DFT results

Na$_{5}$LiF$_{6}$ (P-3m1) was studied in PW91, where its volume per atom equals 12.3 Å³/atom.